First-principles data

- Na5Sn2 (R-3m), r2SCAN structure: r2SCAN + Boltzmann transport with a constant mean free path (remark: this method missed its lab check) Hall carrier concentration n_H at 295 K (from the magnitude of the mean R_H) 0.845 ×10²² cm⁻³, Hall-effect mobility at 295 K per nm of carrier mean free path 2.09 cm2/V·s